Computed values

compound & space group & theory & calculated bandgap energy [eV] \\
\hline
In2TeSe & P63mc, hexagonal & r²SCAN+D3(BJ) & 0.58 \\